Calculations on Si on Hf's site near the interface of monoclinic HfO2(001) on amorphous SiO2 (0.4 Å into the monoclinic HfO2 from interface 2, at a site bonded to 7 O) with DFT-HSE06 (remark: one site in one model; includes a wider rearrangement of the stack; this method missed its lab check) yield a Hubbard U of the defect level, U_eff, with q = 0 as the middle charge state of 4.49 eV.